Computed values

perovskite cell of 8 BaZrO₃ units with 6 of its zirconium atoms replaced by hafnium, one special quasirandom structure relaxed to zero stress, space group P4/mmm, pseudocubic a ≤ b ≤ c by PBEsol on r²SCAN+rVV10 geometries (remark: not checked against measurements) → a-axis Born effective charge averaged over the Ba atoms 2.76 e, mean Ba BEC along b 2.76 e, mean Z*_cc(Ba) 2.76 e, a-axis Born effective charge averaged over the Hf atoms 5.91 e, mean Hf BEC along b 5.91 e, mean Z*_cc(Hf) 5.85 e